Simulation summary

aminated monoclinic HfO2(001) surface with 3.8 NH2 and 3.8 OH groups per nm² (all in bridging sites), reaction O-H* + MoO2Cl2 → O-MoO2Cl* + HCl, 1.06 nm² cell, gas at 10 Pa / transition-state theory on rev-vdW-DF2//r²SCAN+rVV10 (remark: this method missed its lab check on sticking probabilities; a lower path may exist; the products lie above the transition state; the saddle may be that of another motion; the slab has a lower form; with estimated vibrations) / log10 of the surface reaction rate constant relative to the adsorbed state, k in s⁻¹, T = 250 °C: 3.6
bare Cu(111), reaction [C6H5N]H* + AlEt3 → [C6H5N]AlEt2* + C2H6 (AlEt3 = triethylaluminium) at a full inhibitor layer of aniline (bound by aniline → C6H6N* + ½ H2; 5.4 per nm²), 1.48 nm² cell, gas at 10 Pa / transition-state theory on optB88-vdW//r²SCAN+rVV10 (remark: not checked against measurements; a lower path may exist; from a constrained structure, not a true saddle; with estimated vibrations) / log10 of the surface reaction rate constant relative to the adsorbed state, k in s⁻¹, T = 250 °C: -42.1
amorphous SiO2 surface bearing 4.1 OH groups per nm², reaction O-H* + Ru(tmm)(CO)3 → O-Ru(CO)3(tmm·H)* (Ru(tmm)(CO)3 = tricarbonyl(trimethylenemethane)ruthenium) at a full inhibitor layer of benzoic acid (bound by PhCOOH + OH* → C7H5O2* + H2O; 3.4 per nm²), 1.45 nm² cell, gas at 10 Pa / transition-state theory on rev-vdW-DF2//r²SCAN+rVV10 (remark: not checked against measurements; from a constrained structure, not a true saddle; one patch of a glass that a learned potential made; other bonds change too; the slab has a lower form; with estimated vibrations) / log10 of the surface reaction rate constant relative to the adsorbed state, k in s⁻¹, T = 250 °C: -18.6
clean TiN(100) surface, reaction Mo(MeCp)(CO)2(NO) → O* + C8H7MoNO2* (Mo(MeCp)(CO)2(NO) = dicarbonyl(methylcyclopentadienyl)(nitrosyl)molybdenum) at a full inhibitor layer of butanethiol (bound by BuSH → C4H9S* + ½ H2; 5.6 per nm²), 1.78 nm² cell, gas at 10 Pa / transition-state theory on optB88-vdW//r²SCAN+rVV10 (remark: not checked against measurements; a structure isn't fully relaxed; from a constrained structure, not a true saddle; the inhibitors move aside, over an unknown barrier; the reference layer relaxed to a lower form; the top may be a constrained point on the way into the layer; with estimated vibrations) / log10 of the surface reaction rate constant relative to the adsorbed state, k in s⁻¹, T = 250 °C: -47.4
bare W(110), reaction AlMe2(OiPr) → AlMe(OiPr)* + Me* (AlMe2(OiPr) = isopropoxodimethylaluminium) at a full inhibitor layer of butanethiol (bound by BuSH → C4H9S* + ½ H2; 6.1 per nm²), 1.48 nm² cell, gas at 10 Pa / transition-state theory on rev-vdW-DF2//r²SCAN+rVV10 (remark: not checked against measurements; a higher saddle may lie on the way; from a constrained structure, not a true saddle; the inhibitors move aside, over an unknown barrier; with estimated vibrations) / log10 of the surface reaction rate constant relative to the adsorbed state, k in s⁻¹, T = 250 °C: -22.1